Calculated properties

Within DFT-r2SCAN, LiAg4Cl7 [Cm] is found to have a heat of formation of -0.8 eV atom⁻¹.
AlCuGeS4 [I-4, no. 82] was studied in DFT-r2SCAN, where its heat of formation equals -0.7 eV atom⁻¹.
C7H3NO6U [P212121, no. 19] was studied in r2SCAN+rVV10, where its heat of formation equals -1.0 eV atom⁻¹.
Within r2SCAN+U, NbSnTiO6 [P-31c, no. 163] is found to have a heat of formation of -2.7 eV atom⁻¹.
CaHgAl2Br8 [R-3] was studied in r2SCAN+rVV10, where its heat of formation equals -1.4 eV atom⁻¹.
Within DFT-r2SCAN, PbEr2S4 [Pnma] is found to have a heat of formation of -1.9 eV atom⁻¹.
Rh6ScSi4 [P-6m2, no. 187] was studied in DFT-r2SCAN, where its heat of formation equals -1.0 eV atom⁻¹.
C18H14FNO3S [P-1, no. 2] was studied in r2SCAN+rVV10, where its heat of formation equals -0.2 eV atom⁻¹.